Computed values

r²SCAN gives CaLaCuGaO5 (space group Cm) an E_form of -2.51 eV/atom.
r2SCAN+rVV10 predicts that RbKSrCl4 (space group I4mm) has an E_form of -2.46 eV/atom.
r2SCAN+rVV10 predicts that Cs2(SH)I (space group P2_1/m) has an E_form of -1.29 eV/atom.
r2SCAN+rVV10 predicts that C26H14F4I2N6 (space group P-1) has an E_form of -0.06 eV/atom.
r²SCAN gives Ti4AuAsN2 (space group P-6m2) an E_form of -1.31 eV/atom.
r²SCAN gives V12MnGe3 (space group Pmmm) an E_form of -0.31 eV/atom.
r²SCAN predicts that Sc5Al (space group P4/mmm) has an E_form of -0.13 eV/atom.
r²SCAN gives V2Si (space group Pnma) an E_form of -0.49 eV/atom.